Simulation summary

Calculations on Hf₂ZrCo₂Pd₂As₄ [No. 6] with DFT (r2SCAN) yield an electrons per atom (filled shells, Hf 5d) of 3.1, a band centre from the Fermi level (filled shells, Hf 5d) of -3.09 eV, an electrons per atom (filled shells, Zr 4d) of 3.1, a band centre from the Fermi level (filled shells, Zr 4d) of -2.89 eV, an electrons per atom (filled shells, Co 3d) of 7.9 and a band centre from the Fermi level (filled shells, Co 3d) of -2.05 eV.
Calculations on K₅PuO₆ [No. 12] with r2SCAN+U yield an electrons per atom (filled shells, O 2p) of 4.8 and a band centre from the valence band top (filled shells, O 2p) of -1.31 eV.
With r2SCAN+rVV10, we obtain for C16H17NSi [P21/m] an electrons per atom (filled shells, N 2p) of 3.5, a band centre from the valence band top (filled shells, N 2p) of -3.57 eV, an electrons per atom (filled shells, H 1s) of 0.7, a band centre from the valence band top (filled shells, H 1s) of -5.53 eV, an electrons per atom (filled shells, Si 3p) of 1.8 and a band centre from the valence band top (filled shells, Si 3p) of -3.54 eV.
Calculations on Nd₄Si₂O₇Se₃ [No. 141] with DFT (r2SCAN) yield an electrons per atom (filled shells, Se 4p) of 4.7 and a band centre from the valence band top (filled shells, Se 4p) of -1.60 eV.
With DFT (r2SCAN), we obtain for La₂PtCu₃Al₄ [No. 115] an electrons per atom (filled shells, La 5d) of 2.3, a band centre from the Fermi level (filled shells, La 5d) of -2.22 eV, an electrons per atom (filled shells, La 4f) of 0.1, a band centre from the Fermi level (filled shells, La 4f) of -1.81 eV, an electrons per atom (filled shells, Pt 5d) of 9.0 and a band centre from the Fermi level (filled shells, Pt 5d) of -3.75 eV.
Calculations on Rh₆In₅Ga [No. 65] with DFT (r2SCAN) yield an electrons per atom (filled shells, Ga 4s) of 1.0, a band centre from the Fermi level (filled shells, Ga 4s) of -7.71 eV, an electrons per atom (filled shells, Ga 4p) of 2.0 and a band centre from the Fermi level (filled shells, Ga 4p) of -4.29 eV.
With DFT (r2SCAN), we obtain for YbRuRhGe₂ [No. 119] an electrons per atom (filled shells, Rh 4d) of 8.4, a band centre from the Fermi level (filled shells, Rh 4d) of -2.88 eV, an electrons per atom (filled shells, Ge 4s) of 1.2, a band centre from the Fermi level (filled shells, Ge 4s) of -9.40 eV, an electrons per atom (filled shells, Ge 4p) of 2.7 and a band centre from the Fermi level (filled shells, Ge 4p) of -3.64 eV.
Calculations on CaLaIrCu [No. 38] with DFT (r2SCAN) yield an electrons per atom (filled shells, Cu 3d) of 9.8 and a band centre from the Fermi level (filled shells, Cu 3d) of -3.13 eV.
With r2SCAN+rVV10, we obtain for C₁₄H₂₀CoSi₂ [No. 4] an electrons per atom (filled shells, H 1s) of 0.6 and a band centre from the valence band top (filled shells, H 1s) of -7.17 eV.
With r2SCAN+U, we obtain for PaHfMoO6 [P-31c] an electrons per atom (filled shells, Pa 6d) of 1.6, a band centre from the valence band top (filled shells, Pa 6d) of -4.18 eV, an electrons per atom (filled shells, Pa 5f) of 1.5, a band centre from the valence band top (filled shells, Pa 5f) of -2.60 eV, an electrons per atom (filled shells, Hf 5d) of 1.7 and a band centre from the valence band top (filled shells, Hf 5d) of -3.90 eV.
Calculations on RuCuGa2 [Cmme] with DFT (r2SCAN) yield an electrons per atom (filled shells, Ru 4d) of 7.5, a band centre from the Fermi level (filled shells, Ru 4d) of -2.22 eV, an electrons per atom (filled shells, Cu 3d) of 9.7, a band centre from the Fermi level (filled shells, Cu 3d) of -3.09 eV, an electrons per atom (filled shells, Ga 4s) of 1.0 and a band centre from the Fermi level (filled shells, Ga 4s) of -7.05 eV.
With DFT (r2SCAN), we obtain for HfV₂H₄ [No. 88] an electrons per atom (filled shells, Hf 5d) of 3.3, a band centre from the Fermi level (filled shells, Hf 5d) of -3.93 eV, an electrons per atom (filled shells, V 3d) of 4.0, a band centre from the Fermi level (filled shells, V 3d) of -2.00 eV, an electrons per atom (filled shells, H 1s) of 1.1 and a band centre from the Fermi level (filled shells, H 1s) of -7.11 eV.
Calculations on Cu2Mn3Sn(PO4)6 [P1] with r2SCAN+U yield an electrons per atom (filled shells, Sn 5p) of 0.9, a band centre from the valence band top (filled shells, Sn 5p) of -6.92 eV, an electrons per atom (filled shells, P 3p) of 1.0, a band centre from the valence band top (filled shells, P 3p) of -6.20 eV, an electrons per atom (filled shells, O 2p) of 5.1 and a band centre from the valence band top (filled shells, O 2p) of -4.01 eV.
With DFT (r2SCAN), we obtain for TiNbGe₂As₂ [No. 99] an electrons per atom (filled shells, Ge 4p) of 2.8, an electrons per atom (filled shells, As 4s) of 1.6, a band centre from the Fermi level (filled shells, As 4s) of -11.02 eV, an electrons per atom (filled shells, As 4p) of 3.5 and a band centre from the Fermi level (filled shells, As 4p) of -3.22 eV.
Calculations on CsSnH [No. 11] with r2SCAN+rVV10 yield an electrons per atom (filled shells, Cs 5p) of 6.0, a band centre from the valence band top (filled shells, Cs 5p) of -9.68 eV, an electrons per atom (filled shells, Sn 5s) of 1.6, a band centre from the valence band top (filled shells, Sn 5s) of -6.52 eV, an electrons per atom (filled shells, Sn 5p) of 2.9 and a band centre from the valence band top (filled shells, Sn 5p) of -1.87 eV.
Calculations on K₂CoWO₂(PO₄)₂ [No. 92] with r2SCAN+U yield an electrons per atom (filled shells, P 3p) of 1.0, a band centre from the valence band top (filled shells, P 3p) of -5.65 eV, an electrons per atom (filled shells, O 2p) of 5.0 and a band centre from the valence band top (filled shells, O 2p) of -3.42 eV.